First-principles data

crystal, space group, system, method, remark, result, experiment
Sc2TaNbO8, Immm, in the Lu2TaNbO8 lattice, r2SCAN, -, mean distance to the nearest neighbour 2.036 Å; mean distance from the Sc site to its 6 nearest neighbours 2.174 Å, -
CoSi2, P-3m1, on the lattice of CoGe2, SCAN, -, density of states within about 0.2 eV of the Fermi level 0.568 states/eV per atom; spin polarisation near the Fermi level -50.18 %; largest spin moment on one atom 0.974 μB, -
CoNiCu, P3m1, +1.5% biaxial strain in the (10-10) plane, LDA, -, volume 10.5 Å³ per atom, -
Fe3GaO6, R3, "biaxial ε∥ = +0.5%, (0001) plane", mBJ, -, magnetic moment 0.50 μB per atom, -
In5AlP6, Cm, -, PBE, -, hole mass (harmonic mean over directions) 0.151 m_e, -
4H-tin(IV) sulfide, -, -, PBE+D3, -, bulk modulus 36 GPa, SnS2 (P-3m1): bulk modulus 27.9 GPa
NiAg2Hg, C2/m, -, MACE-MPA-0 (machine-learned potential), -, shear modulus (Hill average) 20.95 GPa; Young's modulus (Hill average) 58.03 GPa; Poisson's ratio (Hill average) 0.385; longitudinal speed of sound in a polycrystal 3.118 km/s; transverse speed of sound in a polycrystal 1.348 km/s; elastic Debye temperature 176.0 K, -
TaNbO5, I4mm, at 2 GPa, WC, doubtful, hole mass (harmonic mean over directions) 1.464 m_e, -
SmCo2Al3, P6/mmm, "biaxial ε∥ = +1.5%, (0001) plane", PBEsol, -, volume 16.0 Å³ per atom, -
LuTaO4, P-4m2, at 9 GPa, PBE0@PBE, -, computed band gap 5.20 eV, -
BiGe2SbS5, -, nanosheet, r2SCAN, doubtful, ionization energy 5.67 eV, -
CdSnGe2O7, C2, under uniaxial strain of -2% in the [100] direction, PBEsol, -, volume 12.9 Å³ per atom, -